First-principles data

Within r2SCAN meta-GGA, Ca13Rh2(132) (P-1) (top layer Ca13Rh2, then Ca13Rh2) is found to have a surface energy σ of 0.54 J/m2.
Within r2SCAN meta-GGA, YNb2Al4(101) (I4/mmm) (top layer a half-occupied layer of Y, then Nb) is found to have a surface energy σ of 1.87 J/m2.